Formula; Case; Method; Remark; Hf 4f7/2 binding energy (referenced to the vacuum level of the adsorbate-free surface, calibrated to one measured line) [eV]
bare monoclinic HfO2(-111); "surface Hf atom (bonded to 6 O, and to N of the adsorbate; 1.1 Å below the adsorbate-free surface's top heavy atom) beside intact adsorbed NH3, coverage 0.76 per nm²"; r2SCAN ΔSCF on r2SCAN+rVV10 geometries; "its lab check passed, but had no case like this; its calibration, in a metal, may not carry over; less sure for a transition metal in a compound"; 21.81